Simulation summary

Calculations on the (100) surface of Mn4Co3Ni (space group I4/mmm) (10.0 Å film) with GGA-PBEsol yield an E_vac − EF of 4.80 eV.